Computed values

When the (010) surface plane of zirconium cobalt silicide ZrCoSi in P21/m (5.7 Å thick layer) is calculated with GGA-PBEsol, the WF is 4.24 eV.

We ran r2SCAN+D3(BJ) on the (11-20) surface of LaY4Se5 in R-3m (8.1 Å film) and found that its WF is 2.74 eV.

We ran optB88-vdW on the (110) surface plane of intermetallic Pd2Cu2Sn in C2/m (10.1 Å thick layer) and found that its WF is 4.56 eV.

We ran TASK on the (100) surface plane of Nb2Hf2CN2 in Imm2 (11.0 Å thick layer) and found that its WF is 2.36 eV.

We ran r²SCAN on the (110) surface plane of CsCl-type PdCa in Pm-3m (12.3 Å thick layer) and found that its WF is 3.09 eV.

When the (110) surface plane of intermetallic Au3Cu2 in I4/mmm (8.0 Å thick layer) is calculated with GGA-PBEsol, the WF is 5.08 eV.

We ran r²SCAN on the (100) surface plane of calcium silver gallium sulfide CaAg2GaS4 in I-42m (10.2 Å thick layer) and found that its WF is 6.38 eV.

We ran MS-B86bl on the (100) surface plane of intermetallic La2AgGa2 in P4/mbm (7.1 Å thick layer) and found that its WF is 2.70 eV.

We ran r²SCAN on the (101) surface plane of vanadium boride V3B2 in P4/mbm (5.3 Å thick layer) and found that its WF is 3.83 eV.

When the (110) surface plane of lanthanum cobalt nitride La6Co2N in C2/m (3.7 Å thick layer) is calculated with HSE, the WF is 2.27 eV.

When the (100) surface of La2Zn2In in P4/mbm (7.2 Å film) is calculated with AM05, the WF is 1.95 eV.

We ran HSE03 on the (110) surface plane of intermetallic YHf4Ru5 in P4/mmm (6.9 Å thick layer) and found that its WF is 4.26 eV.

When a (110) film of Ta8Rh (about 14 Å thick, with Mo for the outermost Ta) is calculated with GGA-PBEsol, the WF is 4.76 eV.

When a film, in (110) orientation, of intermetallic Y3Pt2Ni (around 12 Å thick, {110} surface in the parent cubic setting, substitutional Ir on the outermost Pt sites) is calculated with HSE03, the WF is 3.35 eV.

We ran PBEsol+D3(BJ) on the (11-20) surface plane of indium gold antimonide InAuSb2 in P3m1 (4.3 Å thick layer) and found that its WF is 4.67 eV.

When the (001) surface plane of intermetallic Y6Rh5Ga in Immm (21.7 Å thick layer) is calculated with N12, the WF is 3.05 eV.

We ran mBEEF on the (11-20) surface of YZrPSe in R3m (7.5 Å film) and found that its WF is 3.27 eV.

We ran r²SCAN on the (110) surface plane of intermetallic Ba2MgAu in P4/mmm (8.5 Å thick layer) and found that its WF is 2.38 eV.

We ran HSE on a two-dimensional crystal of nickel niobium sulfide NiNb2S6 in C2/m (1 ML) and found that its WF is 5.84 eV.

We ran r²SCAN on the (100) surface plane of intermetallic LuPb2 in I4/mmm (7.7 Å thick layer) and found that its WF is 3.65 eV.

We ran r²SCAN on the (100) surface plane of barium scandium oxide Ba2ScO4 in I4/mmm (10.3 Å thick layer) and found that its WF is 4.57 eV.

When a sheet of Hf2TaS3Te3 is calculated with r2SCAN-L (remark: doubtful), the WF is 4.60 eV.

When the (11-20) surface plane of ZrTaCSn in P-3m1 (8.2 Å thick layer) is calculated with r²SCAN, the WF is 3.76 eV.

When the (101) surface plane of NbSiSb in P4/nmm (9.9 Å thick layer) is calculated with r2SCAN+SOC, the WF is 4.78 eV.